DFT results

[DFT (PBEsol)] CrSn2O6 (P42/mnm) (remark: doubtful): reflectance at 589 nm = 19.53 %, absorption index k at 589 nm = 0.454
[DFT-LDA] SnPtS4 (P3m1, #156), biaxially strained by -1% in the (0001) plane: electron band mass = 0.53 mₑ
[r2SCAN meta-GGA] CaGaF5 (C2/m, #12): mean distance d_avg of the 6 nearest atoms from the Ga site = 1.893 Å
[PET-OMat-S (machine-learned potential)] Mg4FeSTe4 (I-4, #82): mean atomic volume = 30.7 Å³/atom
[HSE06 hybrid DFT] In2NP (R3m, #160), at a pressure of 8 GPa: calculated E_gap = 0.00 eV
[LAK] BaSrAgBi (F-43m, #216), biaxially strained by +2% in the (111) plane, cell otherwise fixed: calculated Eg (direct) = 0.505 eV
[MGGAC] Sr2Se3 (P-1, #2): calculated Eg (direct) = 1.864 eV
[HSE06@PBE] ordered Sn0.25Ge0.75O2 (C2/m, #12), -1% uniaxial strain parallel to [100]: calculated Eg (direct) = 3.175 eV
[DFT (PBEsol)] MgBi2O6 (P-421m): ΔHf = -1.25 eV/atom
[DFT (PBEsol)] LaRhNiSnSb (P4/nmm): ΔHf = -0.79 eV/atom
[RPA@r2SCAN] TeAsI (C2/m): ΔHf = -0.20 eV/atom
[SevenNet-0 (machine-learned potential)] Fe4AuGeC2 (P-6m2): Voigt–Reuss–Hill shear modulus = 45.51 GPa, E_Hill = 126.5 GPa, elastic stiffness constant C11 = 283.0 GPa, elastic stiffness constant C12 = 175.4 GPa, elastic stiffness constant C13 = 129.0 GPa, elastic stiffness constant C33 = 291.4 GPa